Computed values

We ran RPBE on B-doped Σ3 (111)[11̄0] symmetric tilt grain boundary of fcc Rh (A = 0.75 nm² per solute) (remark: the same calculation in r2SCAN missed its lab check) and found that its segregation energy at the most stable site, relative to an interstitial site in bulk Rh (negative = favorable segregation) is 0.00 eV.